At the DFT (r2SCAN) level, S substitution for Ti at the (131) TB of C54 TiSi2 (Ti site, 3.5 Å from GB plane, Γ = 1/(0.73 nm²), axes a < b < c) (remark: not checked against measurements; the solute relaxes over 1 Å off that site) shows an E_seg relative to a substitutional site in bulk TiSi2 (negative if bound) of -0.07 eV.